First-principles data

Rb3NbTe4 in P-42_1c by hybrid DFT (HSE06) -> computed minimum direct energy gap 1.82 eV, computed energy gap including spin-orbit interaction 1.64 eV
GaBrCl in C2/m by r2SCAN+D4 -> volume 29.2 Å³ per atom
CsAl2OF5 in I4_1md by hybrid DFT (HSE06) -> magnetic moment per atom 0.00 μB/atom
rhombohedral perovskite RbGeI3 by r2SCAN+rVV10 -> computed Kane energy at the minimum direct band gap 3.50 eV, computed optical absorption edge minus bandgap 0.17 eV